Computed values

* single Sn adatom at a close-packed step on the Rh(100) surface: transition-state theory on PBEsol (remark: the same calculation in r2SCAN+rVV10 missed its lab check on barriers) hop frequency per pathway on the terrace at 25 °C 0.35 s⁻¹, hop frequency per pathway on the terrace at 100 °C 140 s⁻¹, hop frequency per pathway on the terrace at 250 °C 120000 s⁻¹, hop frequency per pathway on the terrace at 400 °C 5.4e+06 s⁻¹